Simulation summary

With r2SCAN, we obtain for NaEu3(SO4)4 [Pm] a volume of 12 Å³ per atom.